We ran r²SCAN on Au6Ag5Ge in C2/m and found that its density of states within about 0.4 eV of the Fermi energy is 0.273 states/eV per atom. We ran WC on a substitutional lithium impurity at the zinc site (Li_Zn) (site 2 of 3) in Ba₂Zn₄In₃Sn in P4̄m2 (1 out of 16) and found that its density of states within about 0.4 eV of the Fermi energy is 0.430 states/eV per atom. We ran rev-vdW-DF2 on Zr₈C₂SO in C2/m and found that its density of states within about 0.4 eV of the Fermi energy is 0.776 states/eV per atom. We ran MS1 on a substitutional lead impurity at the tin site (Pb_Sn) in PtPd₉Sn₂ in P4/mmm (1 out of 8) and found that its density of states within about 0.4 eV of the Fermi energy is 0.917 states/eV per atom. When a neutral tin vacancy defect (v_Sn) in La₂Y₂Sn₂O in I4/mmm (supercell size: 35 atoms) is calculated with SCAN+rVV10, the density of states within about 0.4 eV of the Fermi energy is 0.812 states/eV per atom. We ran r²SCAN+D3(BJ)-ATM on a substitutional carbon impurity at the nitrogen site (C_N) in Zr₄GaPN₂ in P6̄m2 (1 out of 8) and found that its density of states within about 0.4 eV of the Fermi energy is 0.266 states/eV per atom. When a substitutional sulfur impurity at the phosphorus site (S_P) in Nb₄InC₂P in P6̄m2 (1 out of 4) is calculated with r²SCAN+D3(BJ), the density of states within about 0.4 eV of the Fermi energy is 0.397 states/eV per atom. We ran HSE on a substitutional aluminum impurity at the tantalum site (Al_Ta) in hexagonal TaB₂ (dopant: Al, 25%) and found that its density of states within about 0.4 eV of the Fermi energy is 0.227 states/eV per atom. We ran r²SCAN+rVV10 on Te substituting for B in AlB2-type VB2 in P6/mmm (3.12% Te) and found that its density of states within about 0.4 eV of the Fermi energy is 0.457 states/eV per atom. We ran HSE on a neutral selenium vacancy defect (v_Se) (next to 1 Al and 1 Ga) in In₄Ga₃AlSe₈ in P4̄2m (supercell size: 32 atoms) and found that its density of states within about 0.4 eV of the Fermi energy is 0.111 states/eV per atom. When a neutral hafnium antisite on the scandium site (Hf_Sc) in CaScHf₂N₄ in Imma (supercell size: 32 atoms) is calculated with r²SCAN, the density of states within about 0.4 eV of the Fermi energy is 0.183 states/eV per atom. When a substitutional gallium impurity at the silicon site (Ga_Si) (site 1 of 4) in HfW₂TiSi₄ in Pm (1 out of 16) is calculated with r²SCAN+SOC, the density of states within about 0.4 eV of the Fermi energy is 0.458 states/eV per atom. When NiCd₃ in Pm3̄m is calculated with WC, the density of states within about 0.4 eV of the Fermi energy is 0.447 states/eV per atom. We ran OFR2 on the neutral molybdenum self-interstitial (Moᵢ) in WMo₃C₂ in P2 (supercell size: 24 atoms) and found that its density of states within about 0.4 eV of the Fermi energy is 0.525 states/eV per atom. We ran r²SCAN+SOC on ScHf₃Al₈ in P3m1 and found that its density of states within about 0.4 eV of the Fermi energy is 0.380 states/eV per atom. When AuBi₂As in R3m is calculated with SCAN, the density of states within about 0.4 eV of the Fermi energy is 0.423 states/eV per atom. We ran HSE12s on a substitutional lead impurity at the silicon site (Pb_Si) in hexagonal Nb₅Si₃ (1 out of 12) (remark: doubtful: the average over energy may be far from the value at the Fermi level itself, and can even change the other way) and found that its density of states within about 0.4 eV of the Fermi energy is 0.439 states/eV per atom. We ran r²SCAN+SOC on Sr2Ga6Al7Si in P1 (far pair) and found that its density of states within about 0.4 eV of the Fermi energy is 0.254 states/eV per atom. We ran SCAN+rVV10 on Ba₂Ti₂O₅ in P4/mmm and found that its density of states within about 0.4 eV of the Fermi energy is 0.363 states/eV per atom. When a substitutional gold impurity at the silver site (Au_Ag) in Pt₃Ag in P6̄m2 (1 out of 9) is calculated with r²SCAN+SOC, the density of states within about 0.4 eV of the Fermi energy is 0.976 states/eV per atom. We ran SCAN on TiNb₂Ge₆ in C222 and found that its density of states within about 0.4 eV of the Fermi energy is 0.317 states/eV per atom. We ran TM on a neutral oxygen interstitial (Oᵢ) in TaCr₃Al₂C₂ in P3m1 (supercell size: 32 atoms) (remark: doubtful: the average over energy may be far from the value at the Fermi level itself, and can even change the other way) and found that its density of states within about 0.4 eV of the Fermi energy is 0.698 states/eV per atom. When L21 MnCo₂Sn is calculated with WC, the density of states within about 0.4 eV of the Fermi energy is 0.428 states/eV per atom, the spin polarisation near the Fermi level is 53.20 % and the largest local spin magnetic moment μ_spin is 3.090 μB. Experiment gives it an ordered moment of 3.6 μB (L2_1, for Mn). When Y5ScNi2Zn4 in C2/m is calculated with r²SCAN, the density of states within about 0.4 eV of the Fermi energy is 0.637 states/eV per atom, the GH is 38.10 GPa, the aggregate Young's modulus Y (VRH) is 97.53 GPa, the Poisson's ratio (Hill) is 0.280, the isotropic aggregate VP is 4.635 km s⁻¹ and the polycrystalline shear wave velocity is 2.563 km s⁻¹.